Simulation summary

According to TASK, an O vacancy near the interface of orthorhombic Hf0.5Zr0.5O2(100) on amorphous SiO2 (1.9 Å into the amorphous SiO2 from interface 1, at a site bonded to 2 Si) (remark: one site in one model; a metastable level in HSE06; the defect moves or rebonds away from this site; a nearby site is lower; a lower state of another sort isn't counted; not converged with the cell's size; the same calculation in HSE06 missed its lab check) has a CTL (+2/+1) relative to the o-Hf0.5Zr0.5O2 VBM of 3.76 eV.